First-principles data

Crystal & Case & Theory & Remark & q(EF = E_VBM), a-InGaZnO4 [e] \\
\hline
missing O atom with N added, near the boundary of amorphous SiO2 on amorphous InGaZnO4 (model 2) & 1.3 Å deep in a-InGaZnO4, measured from interface 2 & DFT-HSE06 & one site in one model; shallow levels aren't counted; the defect moves or rebonds away from this site; includes a wider rearrangement of the stack; a more oxidized form may be more stable & 5 \\